Computed values

formula	case	functional	remark	activation barrier for a jump into an adjacent vacant Ni site [eV]
Ni-site V in amorphous Ni$_{50}$Ta$_{50}$	sample mean, one value per site	PBEsol on r2SCAN geometries	not checked against measurements; a learned potential made the glass; only 1 site gave a value; sites were chosen for an easy hop of the host's atom	2.22